DFT results

r2SCAN meta-GGA predicts that La2MnPd9 [P4/mmm, #123] has a g(EF) of 0.50 per eV per atom.
r2SCAN meta-GGA predicts that CrS2Tl [R3m, #160] has an in-plane (ab) electron effective mass of 0.47 m_e and an electron effective mass along [001] of 0.59 m_e.
HSE06 hybrid DFT predicts that O4OsSr [Pbcm, #57] has a calculated direct band gap of 1.22 eV.
r2SCAN+rVV10 shifted to the HSE06 gap predicts that SrTe4Y2 [P2/m, #10] has a 589 nm index of refraction with vibration direction nearly normal to (001) of 2.83, a nb(589 nm) of 3.08 and an index of refraction at 7° to the a-axis for a wavelength of 589 nm of 3.19.
r2SCAN+rVV10 predicts that KNdS4Si [P21, #4] has a b-axis hole effective mass of 0.40 m_e, an effective mass of holes at 36° to the c-axis of 11 m_e and a hole effective mass at 36° from the normal to the bc plane of 27 m_e.
r2SCAN meta-GGA predicts that CoIr5 [Cmmm, #65] has a mean Bader atomic volume of cobalt of 9.4 Å3 and a mean Bader atomic volume of iridium of 14.6 Å3.
r2SCAN+U gives CaMn2O10P2 [Fddd, #70] an elastic modulus c11 of 284 GPa, an elastic modulus c12 of 116 GPa, an elastic modulus c13 of 88.7 GPa, an elastic modulus c22 of 232 GPa, an elastic modulus c23 of 63.8 GPa and an elastic modulus c33 of 240 GPa.
r2SCAN meta-GGA gives CSi2SrW2 [P4/mmm, #123] a minimum tungsten–carbon bond distance d_min of 2.10 Å, a shortest Si–Si bond length of 2.52 Å and a minimum strontium–carbon bond distance d_min of 2.80 Å.
r2SCAN+U predicts that Al3CoO6 [R3, #146] has an in-plane (ab) electron effective mass of 4.9 m_e and an electron effective mass along [001] of 4.9 m_e.
r2SCAN+U predicts that CrO8W2Y [P2/c, #13] has a per-atom electron population of the occupied Y(4d) states of 1.1, an Y 4d-band center vs. VBM (occupied states) of -5.35 eV, a per-atom electron population of the occupied Cr(3d) states of 4.0, a Cr 3d-band center vs. VBM (occupied states) of -3.52 eV, a per-atom electron population of the occupied W(5d) states of 3.2 and a W 5d-band center vs. VBM (occupied states) of -5.46 eV.
r2SCAN meta-GGA predicts that CaHgSn [P63/mmc, #194] has a g(EF) of 0.17 per eV per atom.
r2SCAN+rVV10 gives RbSb2Se4 [P-1] a VB1–VB2 splitting of 0.29 eV.